Calculated properties

H2O2 on Rh(111) in the presence of preadsorbed acac (1.9 ligands/nm²), 1.57 nm² cell, acac: acetylacetonate; rev-vdW-DF2 (remark: an adsorbed state may be short-lived); nearest-neighbour O_ads–Rh_surf distance 2.13 Å; length of the longest O-H bond within the adsorbed species 1.03 Å; O–O bond distance in the adsorbate 1.49 Å